Simulation summary

1. trigonal tellurium [P3₁21], -2.4% biaxial strain in the (0001) plane, other dimensions held: r²SCAN+D3(BJ) minimum optical phonon frequency ω_min at the Γ point (imaginary modes negative) 90.19 cm-1